DFT results

B4C (010) [Cm] covered by ZrGe2 (001) [Cmcm], lattice match 2 by r2SCAN+rVV10 -> shortest interatomic distance across the interface 1.99 Å, dipole potential step across the interface 0.0229 eV
In2O3 (100) [Ia-3] covered by Co2Si (100) [Pnma] by r2SCAN+rVV10 -> shortest interatomic distance across the interface 1.77 Å